Computed values

crystal & space group & case & functional & relative change in the (0001) interplanar spacing [%] \\
\hline
Ga3N2P & P3m1 & +2.4% (0001) biaxial strain & DFT (r2SCAN) & -1.049 \\